Q: What does DFT-r2SCAN give for tetragonal Li$_{2}$CdGeS$_{4}$ (I-42m)?
A: The shear modulus μ is 20 GPa and the E-modulus is 52 GPa.

Task: estimate the DFT-r2SCAN result for orthorhombic Nd$_{2}$BeBO$_{2}$ (Immm).
Answer: shear modulus μ 60 GPa and E-modulus 154 GPa

Task: estimate the DFT-r2SCAN result for monoclinic Zn$_{2}$SiS$_{2}$ (Cm).
Answer: shear modulus μ 40 GPa and E-modulus 103 GPa

Q: What does r²SCAN+U give for hexagonal MoO$_{3}$ (P6$_{3}$)?
A: The shear modulus μ is 54 GPa and the E-modulus is 131 GPa.